Calculated properties

According to the study of a defect in HSE06 (with r2SCAN's lattice and size correction), a tellurium-site vacancy in monoclinic K$_{3}$HgInTeS$_{3}$ (space group P2$_{1}$/c, #14) has a donor ionisation energy E$_{C}$ − E$_{D}$ calculated with HSE06 of 1.61 eV and a deepest defect level from the nearest band edge (HSE06) of 0.81 eV. At the HSE06 level, tetragonal Na$_{7}$AgTe$_{4}$ (space group P4$_{2}$/nmc, #137) shows a calculated bandgap energy of 2.52 eV. At the HSEsol level, monoclinic NaPt$_{2}$Au$_{3}$O$_{6}$ (space group C2/m, #12) shows a calculated min. direct gap of 1.59 eV, a theoretical density of 11.93 g/cm³ and an energy relative to the most stable decomposition products of 20 meV/atom. According to the study of a defect (r2SCAN, against HSE06's band edges, with one trapped carrier's self-interaction removed), Na on Ca's site in CaAgHgScO4 (space group P2/m) has an E$_{form}$ (mid-gap Fermi level, growth conditions favoring the defect) of -0.12 eV. At the rev-vdW-DF2 level, monoclinic NH$_{4}$Mo$_{5}$S$_{10}$·2NH$_{3}$ (space group Pm, #6) shows a cell volume per atom of 14.6 A^3/atom. At the r2SCAN level, monoclinic CuAl$_{3}$O$_{6}$ (space group Cm, #8) shows a cell volume per atom of 9.6 A^3/atom. According to r2SCAN, against HSE06's band edges, phosphorus substituting for sulfur in zinc-blende ZnS (space group F-43m, #216) has an energy of the defect's acceptor level (E$_{VBM}$ = 0) of 1.13 eV, a deepest defect level measured from the nearest band edge of 1.13 eV and an acceptor PL peak energy of 1.88 eV. According to r2SCAN, monoclinic BeP$_{2}$ (beryllium diphosphide) (space group C2/c, #15) has an enthalpy of formation of -0.40 eV per atom. According to r2SCANh, monoclinic NiThS$_{2}$ (space group P2$_{1}$/c, #14) has a calculated bandgap energy of 1.10 eV. According to r2SCAN, Ba3ZnO4 (space group Cmm2) has a cell volume per atom of 18.7 A^3/atom. According to r2SCAN, the (011) orthorhombic Zr$_{2}$W$_{3}$Re surface (space group Pmma, #51) has an electron work function of 2.93 eV. According to r2SCAN, the (111) tetragonal ordered TiOs$_{2}$Sn$_{0.5}$Ge$_{0.5}$ surface (space group P4/mmm, #123) has an electron work function of 4.03 eV. According to r2SCAN, Sc4Ta3C7 (space group R-3m) has a cell volume per atom of 11.8 A^3/atom. According to r2SCAN, FePd2 (space group P63/mmc) has a bulk modulus K of 178 GPa. At the the study of doping limits (r2SCAN, against HSE06's band edges) level, CuI (space group Pnma) shows an E$_{F}$ − E$_{V}$ at the p-type doping limit of -0.35 eV and a CBM energy minus n-type Fermi-level pinning energy of 2.01 eV. At the r2SCAN+rVV10 level, cubic LiGa$_{3}$Te$_{5}$ (space group P2$_{1}$3, #198) shows a theoretical density of 5.40 g/cm³, an energy relative to the most stable decomposition products of 26 meV/atom and a cohesion energy of 3.09 eV per atom.